{"compound": "amorphous HfO₂ surface with 6.7 F atoms per nm²", "system": "HfCl4 adsorbed on a full inhibitor layer of aniline (bound by aniline → aniline*; 3.3 per nm²), slab cell with a surface area of 1.19 nm²", "method": "transition-state theory on ωB97M-V//r2SCAN+rVV10", "remark": "not checked against measurements; one patch of a glass that a learned potential made; the slab has a lower form; with estimated vibrations", "Arrhenius Ea for molecular desorption at 250 °C [eV]": 0.52, "150 °C rate constant for desorption as the intact molecule, as log10(k/s⁻¹)": 10.3, "250 °C rate constant for desorption as the intact molecule, as log10(k/s⁻¹)": 11.5, "350 °C rate constant for desorption as the intact molecule, as log10(k/s⁻¹)": 12.3}
{"compound": "methylated amorphous SiO2 (a model of SiOCH), with 2.8 Si-CH3 and 1.4 OH per nm²", "system": "bis(1-dimethylamino-2-propoxo)copper adsorbed on a full inhibitor layer of (dimethylamino)trimethylsilane (bound by SiMe3(NMe2) + H* → SiC3H9* + C2H7N; 0.7 per nm²), 1.45 nm² cell", "method": "rev-vdW-DF2//r2SCAN+rVV10", "remark": "not checked against measurements; one patch of a glass that a learned potential made; the slab may have a lower form", "ΔE_ads for the molecularly adsorbed state (negative = stable) [eV]": -0.79}
{"compound": "clean molybdenum (110) surface", "system": "reaction Ru(cymene)(chd) → C16H21Ru* + H* (by C-H scission; Ru(cymene)(chd) = (1,3-cyclohexadiene)(p-cymene)ruthenium), slab cell with a surface area of 1.12 nm²", "method": "r2SCAN+rVV10", "remark": "this method missed its lab check on barriers; crowded by its periodic images", "TS energy relative to separated reactants [eV]": -3.57}
{"compound": "clean (100)-oriented TiN surface", "system": "reaction Ru(cymene)(chd) → Ru(chd)* + cymene* (Ru(cymene)(chd) = (1,3-cyclohexadiene)(p-cymene)ruthenium) at a full inhibitor layer of acetylacetone (enol) (bound by Hacac → C5H7O2* + ½ H2; 3.4 per nm²), less one molecule per cell,, 1.78 nm² supercell, gas pressure 10 Pa", "method": "transition-state theory on optB88-vdW//r2SCAN+rVV10", "remark": "not checked against measurements; from a constrained structure, not a true saddle; its electronic state is in doubt; the final products' energy is unknown; with estimated vibrations", "log10 of the site-normalised net rate (s⁻¹) at 150 °C, parallel reactions not considered": -54.8, "log10 of the site-normalised net rate (s⁻¹) at 250 °C, parallel reactions not considered": -44.8, "log10 of the site-normalised net rate (s⁻¹) at 350 °C, parallel reactions not considered": -38.0}
{"compound": "clean ruthenium (0001) surface", "system": "reaction HfCp(NMe2)3 → Hf(C5H5)(NMe2)2* + NMe2* (HfCp(NMe2)3 = (cyclopentadienyl)tris(dimethylamido)hafnium) at a full inhibitor layer of (dimethylamino)dimethyl(octyl)silane (bound by SiMe2(nOct)(NMe2) → SiC12H28N* + ½ H2; 1.9 per nm²), less one molecule per cell,, 1.57 nm² supercell, gas pressure 10 Pa", "method": "transition-state theory on optB88-vdW//r2SCAN+rVV10", "remark": "not checked against measurements; the inhibitors move aside, over an unknown barrier; the product can fall back, so it assumes a further step that takes 1 s; the reference layer relaxed to a lower form; with estimated vibrations", "log10 of the site-normalised net rate (s⁻¹) at 150 °C, parallel reactions not considered": -20.8, "log10 of the site-normalised net rate (s⁻¹) at 250 °C, parallel reactions not considered": -19.7, "log10 of the site-normalised net rate (s⁻¹) at 350 °C, parallel reactions not considered": -19.8}
{"compound": "amorphous Al₂O₃ with 7.2 OH/nm²", "system": "reaction O-H* + SiMe2(C2H4CF3)(NMe2) → O-SiMe2(C2H4CF3)* + HNMe2 (SiMe2(C2H4CF3)(NMe2) = (dimethylamino)dimethyl(3,3,3-trifluoropropyl)silane), 1.11 nm² supercell, gas pressure 10 Pa", "method": "transition-state theory on ωB97M-V//r2SCAN+rVV10", "remark": "not checked against measurements; one patch of a glass that a learned potential made; the slab has a lower form", "Arrhenius activation energy for desorption of the gaseous product at 250 °C [eV]": 0.67, "common logarithm of k_des in s⁻¹ for the volatile product at 250 °C": 10.7}
{"compound": "bare Cu(111)", "system": "reaction C4H9S* + H2O → Et2S + OH* at a full inhibitor layer of diethyl sulfide (bound by Et2S → C4H9S* + ½ H2; 2.7 per nm²), 1.48 nm² cell", "method": "rev-vdW-DF2//r2SCAN+rVV10", "remark": "r2SCAN+rVV10 missed its lab check on layers' densities and losses", "Ea from the adsorbed state [eV]": 0.65, "TS energy relative to separated reactants [eV]": 0.30, "E(adsorbed products) − E(separated reactants) [eV]": -0.77, "overall reaction energy, separated reactants to separated products [eV]": 0.07, "by-product desorption energy [eV]": 0.83}
{"compound": "clean NiSi(010) facet (space group No. 62 in the Pnma setting, shortest lattice vector b)", "system": "reaction Hf(NMe2)4 → Hf(NMe2)3* + NMe2* (Hf(NMe2)4 = tetrakis(dimethylamido)hafnium) at a full inhibitor layer of aniline (bound by aniline → C6H6N* + H*; 2.7 per nm²), 1.13 nm² supercell, gas pressure 10 Pa", "method": "transition-state theory on r2SCAN+rVV10", "remark": "not checked against measurements; from a constrained structure, not a true saddle; the product can fall back, so it assumes a further step that takes 1 s; the slab has a lower form; with estimated vibrations", "log10 of the site-normalised net rate (s⁻¹) at 150 °C, parallel reactions not considered": -38.4, "log10 of the site-normalised net rate (s⁻¹) at 250 °C, parallel reactions not considered": -35.1, "log10 of the site-normalised net rate (s⁻¹) at 350 °C, parallel reactions not considered": -32.8}
{"compound": "2×1 reconstruction of the Si₀.₅Ge₀.₅ (100) surface terminated with one hydrogen per dimerized atom", "system": "reaction Ge-H* + Si3H8 → Ge-SiH3* + SiH3(SiH3), slab cell with a surface area of 1.22 nm²", "method": "rev-vdW-DF2//r2SCAN+rVV10", "remark": "r2SCAN+rVV10 missed its lab check on barriers; one random arrangement of the alloy", "Ea from the adsorbed state [eV]": 2.05, "TS energy relative to separated reactants [eV]": 1.60}
{"compound": "clean cobalt (0001) surface", "system": "reaction [C4H10O3P]* + Ru(tmm)(CO)3 → [C4H10O3P]Ru(tmm)(CO)2* + CO (Ru(tmm)(CO)3 = tricarbonyl(trimethylenemethane)ruthenium) at a full inhibitor layer of butylphosphonic acid (bound by BuPO3H2 → PC4H10O3* + ½ H2; 5.4 per nm²), 1.47 nm² supercell, gas pressure 10 Pa", "method": "transition-state theory on optB88-vdW//r2SCAN+rVV10", "remark": "not checked against measurements; a structure isn't fully relaxed; from a constrained structure, not a true saddle; the final products' energy is unknown; with estimated vibrations", "log10 of the site-normalised net rate (s⁻¹) at 150 °C, parallel reactions not considered": -75.9, "log10 of the site-normalised net rate (s⁻¹) at 250 °C, parallel reactions not considered": -61.6, "log10 of the site-normalised net rate (s⁻¹) at 350 °C, parallel reactions not considered": -51.9}
{"compound": "OH-covered wurtzite CoO(0001) (5.7 bridging OH/nm²) as a model for the native oxide on Co", "system": "tetrakis(dimethylamido)hafnium adsorbed on a full inhibitor layer of bis(dimethylamino)dimethylsilane (bound by SiMe2(NMe2)2 + H* → SiC4H12N* + C2H7N; 2.8 per nm²), 1.40 nm² supercell, gas pressure 10 Pa", "method": "transition-state theory on rev-vdW-DF2//r2SCAN+rVV10", "remark": "not checked against measurements; this method nearly closes the oxide's gap; with estimated vibrations", "lg θeq for molecular adsorption at 250 °C, with no reactions considered": -10.6}
{"compound": "Si(100)-(2×1):OH,H (one pair per dimer, OH confined to one side of the dimer row)", "system": "reaction O-H* + RuCp2 → O-Ru(C5H5)* + CpH (RuCp2 = bis(cyclopentadienyl)ruthenium), 1.18 nm² supercell, gas pressure 10 Pa", "method": "transition-state theory on optB88-vdW//r2SCAN+rVV10", "remark": "r2SCAN+rVV10 missed its lab check on sticking probabilities; an upper limit; with estimated vibrations", "log10 of the site-normalised net rate (s⁻¹) at 150 °C, parallel reactions not considered": -14.2, "log10 of the site-normalised net rate (s⁻¹) at 250 °C, parallel reactions not considered": -10.8, "log10 of the site-normalised net rate (s⁻¹) at 350 °C, parallel reactions not considered": -8.9, "log10 of the site-normalised net rate (s⁻¹) at 450 °C, parallel reactions not considered": -7.7}
{"compound": "bare Pt(111)", "system": "reaction Ru(tmm)(CO)3 → C7H5O3Ru* + H* (by C-H scission; Ru(tmm)(CO)3 = tricarbonyl(trimethylenemethane)ruthenium) at a full inhibitor layer of butylphosphonic acid (bound by BuPO3H2 → PC4H10O3* + ½ H2; 4.8 per nm²), less one molecule per cell,, 1.67 nm² cell, gas at 10 Pa", "method": "transition-state theory on optB88-vdW//r2SCAN+rVV10", "remark": "not checked against measurements; an unconfirmed saddle; the reference layer relaxed to a lower form; with estimated vibrations", "Arrhenius Ea of the reaction from the adsorbed state at 250 °C [eV]": 1.91, "log10 of the first-order rate constant for reaction of the adsorbed species, in s⁻¹, at 250 °C": -6.6, "log10(k_−1/s⁻¹) for the reverse step at 250 °C": -5.6, "log10 of the reactive uptake coefficient at 250 °C": -16.6}
{"compound": "amorphous MoO₃ surface bearing 4.1 OH groups per square nanometer, a model of the native oxide on Mo metal", "system": "tricarbonyl(trimethylenemethane)ruthenium adsorbed on a full inhibitor layer of ethanol (bound by EtOH + OH* → C2H5O* + H2O; 3.4 per nm²), less one molecule per cell,, 1.46 nm² supercell, gas pressure 10 Pa", "method": "transition-state theory on optB88-vdW//r2SCAN+rVV10", "remark": "not checked against measurements; one patch of a glass that a learned potential made; with estimated vibrations", "lg θeq for molecular adsorption at 250 °C, with no reactions considered": -5.7}
{"compound": "β-phase Si₃N₄(0001) covered by 6.0 OH and 6.0 NH per nm²", "system": "reaction N-H* + Ru(C6H6)(chd) → N-Ru(C6H6)(chd·H)* (Ru(C6H6)(chd) = (benzene)(1,3-cyclohexadiene)ruthenium), 1.50 nm² supercell, gas pressure 10 Pa", "method": "transition-state theory on optB88-vdW//r2SCAN+rVV10", "remark": "r2SCAN+rVV10 missed its lab check on sticking probabilities; a higher saddle may lie on the way; a lower path may exist; a spin crossing wasn't calculated; other bonds change too; the saddle may be that of another motion; the slab has a lower form; with estimated vibrations", "log10 of the first-order rate constant for reaction of the adsorbed species, in s⁻¹, at 250 °C": -17.1}
{"compound": "clean tungsten (110) surface", "system": "reaction CH3S* + H2O → MeSH + OH* at a full inhibitor layer of methanethiol (bound by MeSH → CH3S* + ½ H2; 8.1 per nm²), slab cell with a surface area of 1.48 nm²", "method": "optB88-vdW//r2SCAN+rVV10", "remark": "r2SCAN+rVV10 missed its lab check on layers' densities and losses; a higher saddle may lie on the way; other bonds change too", "Ea from the adsorbed state [eV]": 1.56, "TS energy relative to separated reactants [eV]": 1.28}